Computed values

Task: estimate the r2SCAN result for Th3V2N6 [I4/mmm].
Answer: V/N 13.3 Å³ per atom